{"formula": "Ca3PbCl8", "sg": "R-3m", "xc": "r2SCAN+rVV10", "electron DOS effective mass [m₀]": 2.8, "N_c at 300 K [cm^-3]": 1.2e+20, "energy separation to the next conduction band [eV]": 0.56, "m_h* [m₀]": 2.2, "DOS effective mass m*_DOS (holes) [m₀]": 7.0, "effective density of states for holes at T = 300 K [cm^-3]": 4.7e+20}
{"formula": "Sc3SeS3", "sg": "I4132", "xc": "r²SCAN", "lightness (L*)": 52, "a* value": 5, "CIELAB yellow-blue coordinate b*": -15, "CIELAB chroma": 16}
{"formula": "Ni2RhSb", "sg": "I-4m2", "xc": "r²SCAN", "reflectivity for light of wavelength 450 nm [%]": 49, "reflectivity for light of wavelength 550 nm [%]": 58, "reflectivity for light of wavelength 633 nm [%]": 61, "reflectivity for light of wavelength 650 nm [%]": 62}
{"formula": "C20O2I2F8", "sg": "P21/c", "xc": "r2SCAN+rVV10", "shortest C–O bond length [angstrom]": 1.21, "shortest C–F bond length [angstrom]": 1.32, "closest C–C contact distance [angstrom]": 1.38, "shortest C–I bond length [angstrom]": 2.09}
{"formula": "Ti3SiC2", "sg": "P63/mmc", "xc": "r²SCAN", "bare conduction-electron plasma energy E_p [eV]": 4.29, "smallest principal Drude plasma energy ħω_p [eV]": 4.02, "energy of the lowest-lying plasmon [eV]": 18.20, "solar energy absorption of an opaque layer [%]": 46, "VLT (10 nm film) [%]": 22, "hyperbolic spectral bandwidth Δ(ħω) [eV]": 0.00}
{"formula": "PdPt3Sb2", "sg": "C2/m", "case": "antimony-121 Mössbauer spectra", "xc": "r²SCAN", "average Mössbauer isomer shift (IS) referenced to InSb [mm/s]": 0.94}
{"formula": "Sc10Ga3Ge3", "sg": "P-62m", "xc": "r²SCAN", "remark": "metallic, and in good metals electrons carry most of the heat", "B/G ratio": 1.25, "compressional wave velocity [km s⁻¹]": 6.23, "transverse speed of sound [km s⁻¹]": 3.87, "Debye velocity [km s⁻¹]": 4.27, "T_Debye [K]": 464, "minimum lattice thermal conductivity κ_min [W m⁻¹ K⁻¹]": 1.0}
{"formula": "Ta3Sb2S6", "sg": "P63/mcm", "xc": "r²SCAN", "electronic density of states at the Fermi level N(E_F) [per eV per atom]": 0.32}
{"formula": "TiN", "sg": "R3m", "xc": "r²SCAN", "Ti 3d electron count per atom (filled states)": 2.5, "mean energy of the filled titanium 3d states measured from the Fermi level [eV]": -3.69, "N 2p electron count per atom (filled states)": 4.2, "mean energy of the filled nitrogen 2p states measured from the Fermi level [eV]": -5.07}
{"formula": "MgMnSc4S8", "sg": "R3m", "xc": "r2SCAN shifted to the HSE06 gap", "refractive index extrapolated to infinite wavelength": 2.40, "ε_∞": 5.74, "refractive index n (λ = 589 nm)": 2.56, "long-wavelength refractive-index anisotropy": 0.047, "birefringence at 589 nm": 0.067, "absorption threshold for vertical transitions at α = 1 μm⁻¹ [eV]": 2.60}
{"formula": "Hf4NiGe", "sg": "I422", "xc": "r²SCAN", "real part of the relative permittivity at 633 nm": -6.3, "imaginary dielectric function ε_2(633 nm)": 15}
{"formula": "C3H7MnNO7", "sg": "P212121", "xc": "r2SCAN+U+rVV10", "electron DOS effective mass [m₀]": 6.1, "N_c at 300 K [cm^-3]": 3.7e+20, "energy of the next same-spin conduction band above the lowest conduction band [eV]": 0.00, "DOS effective mass m*_DOS (holes) [m₀]": 18, "effective density of states for holes at T = 300 K [cm^-3]": 1.9e+21, "separation of the two highest valence bands in the VBM spin channel [eV]": 0.00}
{"formula": "Sc4BBr3Cl2", "sg": "C2/m", "xc": "r²SCAN", "Cl 3p electron count per atom (filled states)": 5.4, "mean energy of the filled chlorine 3p states measured from the Fermi level [eV]": -6.06}
{"formula": "HfNH", "sg": "F-43m", "xc": "r2SCAN shifted to the HSE06 gap", "absorption threshold for vertical transitions at α = 10 μm⁻¹ [eV]": 3.34, "direct-transition absorption coefficient α(589 nm) [per μm]": 0.00, "limiting efficiency of a 0.5-micrometre-thick solar cell based on the direct absorption spectrum [%]": 2.0}
{"formula": "Co2CrIn Heusler alloy", "xc": "r²SCAN", "reflectivity for light of wavelength 450 nm [%]": 48, "reflectivity for light of wavelength 550 nm [%]": 50, "reflectivity for light of wavelength 633 nm [%]": 50, "reflectivity for light of wavelength 650 nm [%]": 50}
{"formula": "Ba4VN4", "sg": "P-1", "xc": "r²SCAN", "elastic stiffness constant C44 [GPa]": 21.3, "elastic stiffness constant C55 [GPa]": 29.3, "elastic stiffness constant C66 [GPa]": 20.0, "elastic stiffness constant C14 [GPa]": -6.4, "elastic stiffness constant C15 [GPa]": 2.5, "elastic stiffness constant C16 [GPa]": -3.9}
{"formula": "CoGaGe", "sg": "F-43m", "xc": "r²SCAN", "λ_dip (reflectance) [nm]": 580, "R_min at the reflectivity dip [%]": 43}
{"formula": "Hf5Co4Rh", "sg": "P4/mmm", "xc": "r²SCAN", "rhodium site moment [μ_B]": 0.19}
{"formula": "SrSb2F12", "sg": "C2", "xc": "HSE", "calculated smallest valence-to-conduction band separation at the same k-point [eV]": 7.39, "calculated electronic band gap E_g with SOC included [eV]": 7.32, "calculated minimum direct band gap with spin-orbit coupling [eV]": 7.38}
{"formula": "HgNiOsO6", "sg": "P312", "xc": "HSE", "calculated smallest valence-to-conduction band separation at the same k-point [eV]": 1.19}
{"formula": "Ra3Sb2S8", "sg": "P-3m1", "xc": "r2SCAN+rVV10", "E_hull [meV per atom]": 30, "E_coh [eV atom⁻¹]": 3.98, "ρ [g/cm3]": 5.07, "formation energy E_f calculated with spin–orbit coupling (SOC) [eV atom⁻¹]": -1.265}
{"formula": "NpHI2", "sg": "Cm", "xc": "r2SCAN+rVV10 shifted to the HSE06 gap", "absorption threshold for vertical transitions at α = 1 μm⁻¹ [eV]": 3.04, "calculated absorption edge offset above E_g [eV]": 0.06, "absorption threshold for vertical transitions at α = 10 μm⁻¹ [eV]": 3.18, "direct-transition absorption coefficient α(589 nm) [per μm]": 0.00, "limiting efficiency of a 0.5-micrometre-thick solar cell based on the direct absorption spectrum [%]": 3.8}
{"formula": "ordered PbTe0.5S0.5", "sg": "R-3m", "xc": "r2SCAN+rVV10", "mean net atomic charge of Pb from Bader analysis [e]": 0.91, "mean net atomic charge of Te from Bader analysis [e]": -0.78, "mean net atomic charge of S from Bader analysis [e]": -1.04}
{"formula": "Sb2Se", "sg": "C2/m", "xc": "r2SCAN+rVV10", "⟨V_Bader⟩(Sb) [Å3]": 27.7, "⟨V_Bader⟩(Se) [Å3]": 30.4}